At the r2SCAN with half a core hole level, an O atom (of a hydroxyl; neighbours In at 2.23 Å (which has 5 O), In at 2.25 Å (5 O), In at 2.29 Å (6 O); H at 0.993 Å; 0.99 Å from the defect) at interstitial H (charge +1; as a hydroxyl; nearest metals Zn at 2.3 Å, In at 2.6 Å, In at 2.7 Å, In at 2.8 Å and In at 3.0 Å) in non-crystalline In-Zn oxide of metal composition In:Zn = 2:1 (1 eV broadening, energy scale calibrated to ZnO's measured peak) (remark: such values missed their lab check; a learned potential made the glass) shows an O K-edge absorption onset at a cross section of 0.25 Mb of 533.23 eV, an absorption-weighted mean photon energy ⟨E⟩ at the O K edge from 528 to 548 eV of 540.04 eV, a location of the 1st of 2 maxima in the O K-edge absorption cross-section of 534.8 eV and an O K-edge XAS peak position (peak 2 of 2) of 541.0 eV.

According to r2SCAN with a full core hole, the mean spectrum of 8 random O atoms in non-crystalline In-Ga oxide of metal composition In:Ga = 1:2 (defect-free, quenched sample 8, 1 eV broadening, energy scale calibrated to ZnO's measured peak) (remark: such values missed their lab check; a learned potential made the glass) has an O K-edge absorption onset at a cross section of 0.25 Mb of 532.47 eV, an absorption-weighted mean photon energy ⟨E⟩ at the O K edge from 528 to 548 eV of 538.77 eV, a location of the 1st of 2 maxima in the O K-edge absorption cross-section of 534.7 eV and an O K-edge XAS peak position (peak 2 of 2) of 537.0 eV.

At the LAK with a full core hole on r2SCAN geometries level, an O atom (neighbours Ga at 1.83 Å (which has 4 O), Ga at 1.85 Å (4 O), Ga at 1.98 Å (5 O)) in non-crystalline In-Ga oxide of metal composition In:Ga = 1:5 (defect-free, quenched sample 1, 1 eV broadening, energy scale calibrated to ZnO's measured peak) (remark: such values missed their lab check; a learned potential made the glass) shows an O K-edge absorption onset at a cross section of 0.25 Mb of 532.84 eV, an absorption-weighted mean photon energy ⟨E⟩ at the O K edge from 528 to 548 eV of 538.73 eV and a photon energy at the only peak of the oxygen K-edge X-ray absorption spectrum of 534.3 eV.

According to r2SCAN with a full core hole, the mean spectrum of 64 random O atoms in non-crystalline In-Ga oxide of metal composition In:Ga = 1:1 (defect-free, 1 eV broadening, energy scale calibrated to ZnO's measured peak) (remark: such values missed their lab check; a learned potential made the glass) has an O K-edge absorption onset at a cross section of 0.25 Mb of 531.98 eV, an absorption-weighted mean photon energy ⟨E⟩ at the O K edge from 528 to 548 eV of 538.54 eV, a location of the 1st of 2 maxima in the O K-edge absorption cross-section of 534.3 eV and an O K-edge XAS peak position (peak 2 of 2) of 538.0 eV.

According to LAK with a full core hole on r2SCAN geometries, an O atom (neighbours Ga at 1.86 Å (which has 4 O), Zn at 1.98 Å (4 O), Zn at 2.00 Å (5 O)) in non-crystalline Ga-Zn oxide of metal composition Ga:Zn = 2:1 (defect-free, quenched sample 3, 1 eV broadening, energy scale calibrated to ZnO's measured peak) (remark: such values missed their lab check; a learned potential made the glass) has an O K-edge absorption onset at a cross section of 0.25 Mb of 531.76 eV, an absorption-weighted mean photon energy ⟨E⟩ at the O K edge from 528 to 548 eV of 538.56 eV, a location of the 1st of 4 maxima in the O K-edge absorption cross-section of 533.5 eV, an O K-edge XAS peak position (peak 2 of 4) of 536.0 eV, an E<sub>peak</sub> (O K-edge absorption, peak 3 of 4) of 538.5 eV and a X-ray absorption peak energy E<sub>p</sub> (O K edge, 4th of 4 peaks) of 543.7 eV.

At the LAK with a full core hole on r2SCAN geometries level, an O atom (neighbours Zn at 2.05 Å (which has 4 O), In at 2.12 Å (6 O), In at 2.15 Å (5 O), In at 2.31 Å (7 O)) in non-crystalline In-Zn oxide of metal composition In:Zn = 1:1 (defect-free, quenched sample 7, 1 eV broadening, energy scale calibrated to ZnO's measured peak) (remark: such values missed their lab check; a learned potential made the glass) shows an O K-edge absorption onset at a cross section of 0.25 Mb of 531.48 eV, an absorption-weighted mean photon energy ⟨E⟩ at the O K edge from 528 to 548 eV of 538.40 eV, a location of the 1st of 3 maxima in the O K-edge absorption cross-section of 533.2 eV, an O K-edge XAS peak position (peak 2 of 3) of 536.4 eV and an E<sub>peak</sub> (O K-edge absorption, peak 3 of 3) of 546.5 eV.

At the r2SCAN with a full core hole level, an O atom (of a hydroxyl; neighbours Zn at 2.08 Å (which has 4 O), Zn at 2.11 Å (4 O), In at 2.13 Å (5 O); H at 0.988 Å; 0.99 Å from the defect) at interstitial H (charge +1; as a hydroxyl; nearest metals Zn at 2.4 Å, Zn at 2.6 Å, Ga at 2.6 Å, In at 2.8 Å and Ga at 2.8 Å) in non-crystalline In–Ga–Zn oxide with [In]:[Ga]:[Zn] = 1:1:2 (1 eV broadening, energy scale calibrated to ZnO's measured peak) (remark: such values missed their lab check; a learned potential made the glass) shows an O K-edge absorption onset at a cross section of 0.25 Mb of 533.31 eV, an absorption-weighted mean photon energy ⟨E⟩ at the O K edge from 528 to 548 eV of 539.52 eV and a photon energy at the only peak of the oxygen K-edge X-ray absorption spectrum of 539.0 eV.

At the LAK with a full core hole on r2SCAN geometries level, an O atom (neighbours Ga at 1.81 Å (which has 4 O), Ga at 1.93 Å (5 O), Ga at 1.95 Å (5 O)) in non-crystalline Ga-Zn oxide of metal composition Ga:Zn = 5:1 (defect-free, quenched sample 2, 1 eV broadening, energy scale calibrated to ZnO's measured peak) (remark: such values missed their lab check; a learned potential made the glass) shows an O K-edge absorption onset at a cross section of 0.25 Mb of 532.77 eV, an absorption-weighted mean photon energy ⟨E⟩ at the O K edge from 528 to 548 eV of 538.98 eV, a location of the 1st of 4 maxima in the O K-edge absorption cross-section of 534.6 eV, an O K-edge XAS peak position (peak 2 of 4) of 537.9 eV, an E<sub>peak</sub> (O K-edge absorption, peak 3 of 4) of 540.9 eV and a X-ray absorption peak energy E<sub>p</sub> (O K edge, 4th of 4 peaks) of 546.6 eV.